According to transition-state theory on rev-vdW-DF2//r2SCAN+rVV10, the reaction aniline → NHPh* + H* (by N-H scission) on hydroxylated wurtzite ZnO(0001), with 5.6 bridging OH per nm² (1.08 nm² cell, gas at 10 Pa) (remark: this method missed its lab check on sticking probabilities; includes a rearrangement of the surface; the polar slab has an unscreened field) has a common logarithm of the forward reaction rate coefficient (per second, from the adsorbed state) at 250 °C of 11.0.
According to transition-state theory on ωB97M-V//r2SCAN+rVV10, the reaction O-H* + Ru(dmbd)(CO)3 → O-Ru(CO)3(dmbd·H)* (Ru(dmbd)(CO)3 = tricarbonyl(2,3-dimethylbutadiene)ruthenium) on hydroxylated m-ZrO2(-111) surface (4.5 bridging OH/nm²) (surface cell area 1.33 nm², p = 10 Pa) (remark: r2SCAN+rVV10 missed its lab check on sticking probabilities; a higher saddle may lie on the way; a lower path may exist; with estimated vibrations) has a common logarithm of the forward reaction rate coefficient (per second, from the adsorbed state) at 250 °C of -5.6.